Simulation summary

Crystal  Space group  Functional  Reflectance at 450 nm [%]  Reflectance at 550 nm [%]  Reflectance at 633 nm [%]  Reflectance at 650 nm [%]
triclinic Bi2In3Mg4  P-1, No. 2  r2SCAN+rVV10  75  76  78  78
Cu2AuSn4  R-3m  r2SCAN  77  79  76  76
tetragonal GaInMg5  P4/mmm, No. 123  r2SCAN  76  72  78  77
HoGa3  Pm-3m  r2SCAN  72  71  69  69
orthorhombic Al2GaZr2  Fdd2, No. 43  r2SCAN  49  49  52  52
Ag5Zn2Sn  Immm  r2SCAN  75  79  80  80
tetragonal NbTi2Zr  P4/mmm, No. 123  r2SCAN  50  50  53  55
orthorhombic Pt5SrAs2  Immm, No. 71  r2SCAN  45  49  49  50
cubic Mn4CaP12  Im-3, No. 204  r2SCAN  47  45  43  43
tetragonal PtLaGe3  I4mm, No. 107  r2SCAN  53  57  60  60
rhombohedral ordered SnSb0.5As0.5  R3m, No. 160  r2SCAN+rVV10  74  71  72  72
CaRh2Zn3  P6/mmm  r2SCAN  46  54  59  60
V2WFe  P4/mmm  r2SCAN  57  60  61  61
orthorhombic Zn3Ir  Pmmn, No. 59  r2SCAN  53  58  58  57
Sr3Ca4Ag4  Immm  r2SCAN  60  70  76  77
tetragonal AlNbPt2  P4/mmm, No. 123  r2SCAN  46  48  53  54
cubic ZnPdRhHf  F-43m, No. 216  r2SCAN  42  33  46  49
LaIrAs  P63/mmc  r2SCAN  44  41  42  44
tetragonal SnGaPdIrSr  P4/nmm, No. 129  r2SCAN  47  57  58  57
monoclinic Bi2In3Sr2  C2/m, No. 12  r2SCAN+rVV10  55  54  55  55
hexagonal ZnZr4C2Sb  P-6m2, No. 187  r2SCAN  41  45  57  58
tetragonal PdNi3Ti8  P4/mmm, No. 123  r2SCAN  50  59  60  60
monoclinic Y5SiSe5  C2/m, No. 12  r2SCAN+rVV10  24  22  28  28
tetragonal PdRuSc2C  P4/mmm, No. 123  r2SCAN  38  40  49  51
monoclinic PtCa2Si2  C2/m, No. 12  r2SCAN  43  39  41  41
rhombohedral AgPt2Pd  R-3m, No. 166  r2SCAN  63  67  70  71
Ni4RuGa5  P4/mmm  r2SCAN  38  47  49  49
orthorhombic ZnPt2Y2  Immm, No. 71  r2SCAN  38  53  59  60
orthorhombic GaHf4N2  Cmcm, No. 63  r2SCAN  43  48  52  52
orthorhombic InAu5Pd6  Immm, No. 71  r2SCAN  54  60  63  63
monoclinic Ni2Mg3Y  C2/m, No. 12  r2SCAN  55  57  61  61
LiAcPt2In  I-4m2  r2SCAN  38  46  57  59